Cu4CoGe2S7 (C2): theory against experiment

### Density
| source | value | notes |
|---|---|---|
| r²SCAN | 4.46 g/cm³ | calculated |
| experiment | 4.396 g/cm³ | monoclinic, from X-ray lattice parameters |